With r2SCAN+rVV10, we obtain for triclinic Bi₃CrAs (space group P1̄) a volume of 28 Å³/atom.
With DFT (r2SCAN), we obtain for BaLaSbO5 (space group P21/c) a volume of 15 Å³/atom.
Measurements on Sn (grey, Fd-3m) find a formation enthalpy of -2.1 kJ/mol (relative to white Sn). Calculations on hexagonal Sn (space group P6/mmm) with r2SCAN+rVV10 yield a formation energy of 0.1 eV/atom.
With DFT (r2SCAN), we obtain for monoclinic Tc₂MoZn₂N₆ (space group Cm) a bulk modulus of 224 GPa.